{"formula": "N on O's site in a stack of monoclinic ZrO2(010) between TiN(001) electrodes", "case": "3.4 Å from the electrode's outer plane at interface 1, in the monoclinic ZrO2, at a site bonded to 1 Ti + 2 Zr, 9.2×10¹³ per cm²", "xc": "r²SCAN", "remark": "one site in one model; the defect moves or rebonds away from this site; includes a wider rearrangement of the stack; not checked against measurements", "formation energy at the Fermi energy of the electrode, using N2 and O2 molecules as chemical potential references [eV]": 2.92}